crystal & case & theory & remark & result \\
\hline
wurtzite-structure AlN containing 8.33 at.% calcium and 8.33 at.% hafnium relative to total cations & film orientation (0001), biaxial strain -3%, one Al$_{40}$Ca$_{4}$Hf$_{4}$N$_{48}$ SQS, switching path: uniform, via layered hexagonal & LDA & not checked against measurements & ferroelectric switching barrier 566.4 meV per formula unit; total energy change on polarization reversal with the dopant configuration frozen 17.8 meV per formula unit; switched charge density along c divided by two (P$_{s}$) 140.2 μC/cm² \\
titanium-doped Hf$_{0.75}$Zr$_{0.25}$O$_{2}$ in the polar Pca2_1 phase, Ti on 6.25% of cation sites & zero external stress, one special quasi-random Hf$_{23}$Zr$_{7}$Ti$_{2}$O$_{64}$ cell, domain-wall-free switching with interchange of the spacer and polar layers & r2SCAN+rVV10 & not checked against measurements; another path to the same state is lower & ferroelectric switching barrier 71.9 meV per formula unit \\
wurtzite GaN with Mg on 4.17% of the cation sites and Ge on 4.17% of the cation sites & stress-free, one quasi-random Ga44Mg2Ge2N48 cell, uniform polarization reversal through the layered hexagonal structure & HSE06 on r2SCAN+rVV10 geometries & not checked against measurements & ferroelectric switching barrier 470.7 meV per formula unit \\
La,F-codoped polar orthorhombic ZrO$_{2}$ (Pca2₁) with La on 6.25% of cation sites and F on 3.12% of anion sites & zero stress, single Zr$_{30}$La$_{2}$O$_{62}$F$_{2}$ SQS, homogeneous polarization switching via the tetragonal phase & HSE06 on r2SCAN+rVV10 geometries & not checked against measurements & ferroelectric switching barrier 37.3 meV per formula unit \\
wurtzite-structure AlN containing 4.17 at.% lithium and 4.17 at.% phosphorus relative to total cations & zero stress, one Al$_{44}$Li$_{2}$P$_{2}$N$_{48}$ SQS supercell, coherent switching path through the planar layered-hexagonal structure & HSE06 on r2SCAN+rVV10 geometries & not checked against measurements & ferroelectric switching barrier 222.8 meV per formula unit \\
polar orthorhombic (Pca21) HfO2 with Nd on 6.25% of the cation sites and compensating vacancies on 1.56% of the O sites & (001) film at 0% biaxial strain, one quasi-random Hf30Nd2O63 cell, uniform polarization reversal through the tetragonal structure & LDA & not checked against measurements; the tetragonal structure is distorted & ferroelectric switching barrier 64.8 meV per formula unit; total energy change on polarization reversal with the dopant configuration frozen 32.1 meV per formula unit; switched charge density along c divided by two (P$_{s}$) 50.8 μC/cm² \\
wurtzite GaN with Li on 2.08% of the cation sites and Hf on 4.17% of the cation sites & stress-free, one quasi-random Ga45Hf2LiN48 cell, uniform polarization reversal through the layered hexagonal structure & LDA & not checked against measurements & ferroelectric switching barrier 408.4 meV per formula unit; total energy change on polarization reversal with the dopant configuration frozen -1.1 meV per formula unit; switched charge density along c divided by two (P$_{s}$) 134.1 μC/cm² \\
wurtzite-structure Al$_{0.75}$Sc$_{0.25}$N containing 2.08 at.% magnesium and 2.08 at.% hafnium relative to total cations & zero stress, one Al$_{34}$Sc$_{12}$HfMgN$_{48}$ SQS supercell, coherent switching path through the planar layered-hexagonal structure & LDA & not checked against measurements & ferroelectric switching barrier 69.8 meV per formula unit; total energy change on polarization reversal with the dopant configuration frozen 6.5 meV per formula unit; switched charge density along c divided by two (P$_{s}$) 114.3 μC/cm² \\
Zn-doped wurtzite BeO with Zn on 25% of cation sites & zero external stress, single Be$_{36}$Zn$_{12}$O$_{48}$ SQS cell, lowest-lying free (unconstrained) switching path found, 48-f.u. cell & r2SCAN & not checked against measurements & ferroelectric switching barrier 52.1 meV per formula unit \\
polar orthorhombic (Pca21) Hf$_{0.5}$Zr$_{0.5}$O$_{2}$ with La on 12.5% of the cation sites and compensating vacancies on 3.12% of the O sites & (001) film, 0% biaxial strain, Hf$_{14}$Zr$_{14}$La$_{4}$O$_{62}$ SQS cell, homogeneous polarization switching via Pbcm with O crossing the cation planes & PBEsol & not checked against measurements; includes an atom's hop to another site & ferroelectric switching barrier 173.0 meV per formula unit; total energy change on polarization reversal with the dopant configuration frozen 50.8 meV per formula unit; switched charge density along c divided by two (P$_{s}$) 74.4 μC/cm² \\
polar orthorhombic (Pca21) ZrO2 with N on 3.12% of the anion sites and Cl on 3.12% of the anion sites & stress-free, Zr32O60N2Cl2 cell, lowest unconstrained path found for polarization reversal in 32 formula units & r2SCAN+rVV10 & not checked against measurements & ferroelectric switching barrier 44.2 meV per formula unit \\
Al,Cl-codoped polar orthorhombic Hf$_{0.5}$Zr$_{0.5}$O$_{2}$ (Pca2₁) with Al on 6.25% of cation sites and Cl on 3.12% of anion sites & no applied stress, one quasirandom Hf$_{15}$Zr$_{15}$Al$_{2}$O$_{62}$Cl$_{2}$ supercell, single-domain homogeneous reversal, Pbcm-mediated, O crossing from one side of the cation planes to the other & HSE06 on r2SCAN+rVV10 geometries & not checked against measurements & ferroelectric switching barrier 165.1 meV per formula unit \\
polar orthorhombic (Pca21) HfO2 with Al on 6.25% of the cation sites and V on 6.25% of the cation sites & stress-free, one quasi-random Hf28Al2V2O64 cell, uniform polarization reversal with oxygen crossing the cation planes, through Pbcm & LDA & not checked against measurements & ferroelectric switching barrier 129.8 meV per formula unit; total energy change on polarization reversal with the dopant configuration frozen -2.4 meV per formula unit; switched charge density along c divided by two (P$_{s}$) 84.3 μC/cm² \\
tin-doped HfO$_{2}$ in the polar Pca2_1 phase, Sn on 6.25% of cation sites & (111) layer under equibiaxial strain of +2%, one Hf$_{30}$Sn$_{2}$O$_{64}$ special quasi-random cell, domain-wall-free polarization reversal through the tetragonal phase & PBEsol & not checked against measurements; the tetragonal structure is distorted & ferroelectric switching barrier 63.1 meV per formula unit; total energy change on polarization reversal with the dopant configuration frozen 4.8 meV per formula unit; switched charge density along c divided by two (P$_{s}$) 46.5 μC/cm² \\
polar orthorhombic (Pca21) HfO$_{2}$ with Y on 12.5% of the cation sites and compensating vacancies on 3.12% of the O sites & (111) film, biaxial strain ε = 0%, one Hf$_{28}$Y$_{4}$O$_{62}$ quasirandom cell, lowest-lying unconstrained +P to −P path found, 32 f.u. & LDA & not checked against measurements & ferroelectric switching barrier 31.5 meV per formula unit \\
o-Hf$_{0.5}$Zr$_{0.5}$O$_{2}$ (Pca2₁, polar) with 1.56% of O sites vacant and uncompensated & (111) layer under equibiaxial strain of 0%, one Hf$_{16}$Zr$_{16}$O$_{63}$ special quasi-random cell, domain-wall-free polarization reversal through the tetragonal phase & PBEsol & not checked against measurements & ferroelectric switching barrier 58.8 meV per formula unit; total energy change on polarization reversal with the dopant configuration frozen -0.3 meV per formula unit; switched charge density along c divided by two (P$_{s}$) 55.3 μC/cm² \\